DFT results

At the r2SCAN level, Nb3TiN3 in Immm shows a mean density of states in a window of roughly ±0.2 eV centred on E_F of 0.438 states/eV per atom.
At the LAK level, W4GaGeC2 in P-6m2 shows a mean density of states in a window of roughly ±0.2 eV centred on E_F of 0.435 states/eV per atom.
According to TM, BiSb3S3Te3 in Imm2 (at 6 GPa) has a mean density of states in a window of roughly ±0.2 eV centred on E_F of 0.472 states/eV per atom.
At the r2SCAN level, RhPt2AlGa in Cmmm (+2.4% biaxial strain in the (100) plane) shows a mean density of states in a window of roughly ±0.2 eV centred on E_F of 0.280 states/eV per atom and a mean in-plane stress σ_∥ (positive = tensile) of 6.843 GPa.
According to optB86b-vdW, UReB3 in P6_3/mmc (+0.8% uniaxial strain along [11-20]) has a mean density of states in a window of roughly ±0.2 eV centred on E_F of 0.742 states/eV per atom, an elastic strain energy of 1.154 meV/atom and a σ_uniaxial (tensile > 0) of 4.023 GPa.
According to r2SCAN, BaAg2AlS4 in I-42m has a mean density of states in a window of roughly ±0.2 eV centred on E_F of 0.389 states/eV per atom.
According to LDA, GaB3NP3 in Pm has a mean density of states in a window of roughly ±0.2 eV centred on E_F of 0.079 states/eV per atom.
At the TM level, Ga6In2N in Fm-3m (remark: doubtful) shows a mean density of states in a window of roughly ±0.2 eV centred on E_F of 0.352 states/eV per atom.
At the LDA level, a sheet of Ge2S3Te (-0.8% biaxial strain in its plane) shows a mean density of states in a window of roughly ±0.2 eV centred on E_F of 0.254 states/eV per atom.
According to rev-vdW-DF2, Hf2TiSSe5 in P3m1 (+1% biaxial strain in the (0001) plane) has a mean density of states in a window of roughly ±0.2 eV centred on E_F of 0.135 states/eV per atom, an elastic strain energy of 1.784 meV/atom and a mean in-plane stress σ_∥ (positive = tensile) of 1.302 GPa.
At the MVS level, Mg2RhAl3 in R-3m shows a mean density of states in a window of roughly ±0.2 eV centred on E_F of 0.294 states/eV per atom.
At the PBEsol level, PdCuSn4 in P4/mmm (+1.5% uniaxial strain along [001], other dimensions held) shows a mean density of states in a window of roughly ±0.2 eV centred on E_F of 0.357 states/eV per atom, an elastic strain energy of 1.826 meV/atom and a σ_uniaxial (tensile > 0) of 1.715 GPa.
At the PBEsol level, In2BiSe in R-3m (on the lattice of In2BiTe) shows a mean density of states in a window of roughly ±0.2 eV centred on E_F of 0.459 states/eV per atom and an average Fermi velocity of 8.154 10⁵ m/s.
At the PBEsol level, Mn2IrCo2PtAl2 in P-4m2 shows a mean density of states in a window of roughly ±0.2 eV centred on E_F of 0.350 states/eV per atom, a spin polarization near the Fermi level of 94.13 %, a Hill-averaged shear modulus G_H of 90.96 GPa, an E_Hill of 239.4 GPa, a C11 of 372.8 GPa and a C12 of 93.70 GPa.
At the LDA level, MoTiGaC in P-3m1 shows a mean density of states in a window of roughly ±0.2 eV centred on E_F of 0.302 states/eV per atom.
According to PBEsol, MnCo2Al3 in P4/mmm has a mean density of states in a window of roughly ±0.2 eV centred on E_F of 0.497 states/eV per atom, a spin polarization near the Fermi level of -18.71 %, a Hill-averaged shear modulus G_H of 107.8 GPa, an E_Hill of 268.2 GPa, a C11 of 300.8 GPa and a C12 of 115.0 GPa.